Simulation summary

An O atom (bonded to 1 In and 2 Ga at 1.87 to 2.09 Å) in InGaZnO₄ in a low-density amorphous state at 5.24 g/cm³ (pristine, quenched model 3) was studied in r2SCAN with semicore states (remark: such values missed their lab check; a learned potential made the glass), where its ¹⁷O quadrupolar coupling constant C_Q equals 4.75 MHz. Within LC-ωPBE-D3(BJ)/SMD//B3LYP-D4, the aqueous cleavage of the Si-Si bond of SiH2(OH)-SiH2PH2 (a cluster model of phosphorus-doped silicon) by water (3 additional explicit water molecules, pure water, associative pathway, not the lowest one found) (remark: this method missed its lab check) is found to have a Gibbs free energy barrier at 25 °C (largest rise from the reactants or any preceding minimum) of 117.3 kJ mol⁻¹. Within CCSD(T)//ωB97X-D3(BJ), the gas-phase dissociative ionization e⁻ + RuCpH → RuH⁺ + Cp + 2 e⁻ (remark: not checked against measurements; a large triples correction; a ground state's spin is unsure) is found to have a reaction threshold energy from thermochemistry at 0 K of 12.23 eV. the reaction [NiCl(H₂O)₅]⁺(aq) ⇌ [NiCl(OH)(H₂O)₄](aq) + H⁺(aq) was studied in r2SCAN-D4/SMD//B3LYP-D4 with 12 explicit outer waters (remark: the same calculation in ωB97M-V/SMD missed its lab check; the method's mean absolute error on like measurements is 2.6 log units), where its acid dissociation constant (pKa) at 25 °C equals 5.3. the gas-phase dissociative electron attachment e⁻ + Sn(O2CH) → Sn⁻ + O2CH was studied in ωB97M-V//ωB97X-D3(BJ) (remark: not checked against measurements), where its reaction threshold energy from thermochemistry at 0 K equals 3.04 eV. the reaction Al(iPr-amd)(CH3)* → Al(CH3)* + iPr-amd* on Al-terminated θ-CuAl2(001) (iPr-amd: N,N'-diisopropylacetamidinate) was studied in r2SCAN+rVV10//rev-vdW-DF2 (remark: the same calculation in rev-vdW-DF2 missed its lab check; the saddle has no imaginary mode on a rigid slab), where its transition-state energy relative to the adsorbed reactant equals 1.21 eV. Within rev-vdW-DF2, Al(N(CH₃)₂)I2/Al₃Sc(111) (Al/Sc-terminated) is found to have a r(Al–I) within the adsorbate of 2.75 Å. the gas-phase dissociative electron attachment e⁻ + SnF4(NCMe) → SnF3(NCMe) + F⁻ (NCMe: acetonitrile) was studied in PBE0-D3(BJ)//ωB97X-D3(BJ) (remark: not checked against measurements), where its reaction threshold energy from thermochemistry at 0 K equals 1.39 eV.